First-principles data

MgZnMo2As4 [P-3m1] was studied in MACE-MPA-0 (machine-learned potential) (remark: doubtful: it relaxed to a cell whose proportions differ from the given one's by over 8%), where its volume equals 18.0 A^3/atom.
LaTlTe2 [R-3m] was studied in r²SCAN, where its hole effective mass m_h* harmonically averaged over directions equals 0.294 m_e, its shear modulus (VRH average) equals 17.20 GPa, its Young's modulus E in the Hill approximation equals 43.48 GPa, its single-crystal elastic constant C11 equals 54.36 GPa and its single-crystal elastic constant C12 equals 16.26 GPa.
Within rSCAN, BaSrCaLaTe4 [P2/m] is found to have a mean density of states in a window of roughly ±0.2 eV centred on E_F of 0.339 states/eV per atom.
Within r2SCAN+rVV10, ScAl3S4F4 [P3m1] is found to have an electron band mass of 1.03 m_e.